Computed values

MoTa in Pm-3m, #221, on the lattice of MoW; PET-OMat-S (machine-learned potential) (remark: without LO-TO splitting); top optical phonon: 241 cm⁻¹